{"compound": "Cu2MgSnS4", "space_group": "I-42m", "method": "HSE06", "least vertical distance from the electrons' band to the next, near its edge, in HSE06, up to 5 eV [eV]": 1.50}
{"compound": "potassium copper telluride (KCuTe)", "space_group": "P63/mmc, No. 194", "method": "r²SCAN+rVV10", "shear modulus [GPa]": 23, "Young's modulus [GPa]": 56}
{"compound": "beta-HfB2O5", "method": "r²SCAN0", "remark": "without LO-TO splitting", "highest zone-center phonon frequency [cm⁻¹]": 1197}
{"compound": "Nd3As2Se", "space_group": "Immm", "system": "(105) surface", "method": "r2SCAN", "work function [eV]": 3.0}
{"compound": "strontium cadmium bismuth hydride (SrCdBiH)", "space_group": "P4/nmm, No. 129", "system": "(113) facet", "method": "r²SCAN+rVV10", "surface energy [J/m²]": 0.7}
{"compound": "intermetallic HfNiGa", "space_group": "P-62m, No. 189", "method": "r²SCAN, for the best-conducting or the mean polarisation", "remark": "above a zero of ε1 at 0.86 eV that is too damped to count", "energy of the lowest plasmon for the best-conducting or the mean polarisation [eV]": 17.03}
{"compound": "ordered Mg0.25Cd0.75Se", "space_group": "I-42m, No. 121", "system": "temperature: 300", "method": "HSE06", "lattice thermal conductivity along c at 300 K by the Boltzmann equation in HSE06 [W/(m K)]": 5.92}
{"compound": "intermetallic Sc6Co2In", "space_group": "Immm, No. 71", "method": "r2SCAN", "density [g/cm³]": 4.56, "energy above competing phases [meV/atom]": 18, "cohesive energy [eV/atom]": 4.28, "states at Fermi level [per eV per atom]": 0.75}
{"compound": "Fe13Ge2", "space_group": "P-1", "method": "r²SCAN+rVV10", "formation energy [eV per atom]": -0.1}
{"compound": "MnPdTeO6", "space_group": "P-31c", "method": "r²SCAN+U", "net magnetic moment [μB per atom]": 0.0}
{"compound": "indium tantalum selenide (InTaSe2)", "space_group": "P-6m2, No. 187", "method": "r²SCAN+rVV10, from the optical spectrum", "plasma energy of the free electrons [eV]": 3.55}
{"compound": "titanium chromium telluride (Ti4CrTe2)", "space_group": "I4/mcm, No. 140", "method": "r2SCAN", "shear modulus [GPa]": 55, "Young's modulus [GPa]": 137}